Calculated properties

Compound; Symmetry; System; Method; Density of states within about 0.4 eV of the Fermi level [states/eV per atom]
WZrN2; P-6m2, No. 187; neutral W vacancy, cell size N_atoms = 32; r2SCAN; 0.368
AlNi4La; P-6m2, No. 187; Cd-for-Al substitution, on 1 of 6 sublattice sites; PBEsol; 0.692